A neutral Ga-on-Y antisite in YPt6Ga [P4/mmm] (32-atom cell) was studied in r²SCAN, where its mean outward NN displacement Δr around the defect equals -0.068 angstrom and its max. displacement of host atoms equals 0.113 angstrom.